Simulation summary

According to PBEsol, TiTaGaC in P-3m1 (+3% biaxial (0001) strain at constant perpendicular cell length) has a density of electronic states g(E) within roughly 0.2 eV on either side of the Fermi level of 0.329 states/eV per atom, a strain energy per atom of 31.33 meV atom⁻¹ and a ⟨σ∥⟩ (tension positive) of 11.48 GPa. According to MS1, Cr2CSn in P63/mmc has a density of electronic states g(E) within roughly 0.2 eV on either side of the Fermi level of 0.488 states/eV per atom, a spin polarization ratio near the Fermi energy of 7.33 % and a maximum site-projected spin moment of 1.407 μ_B.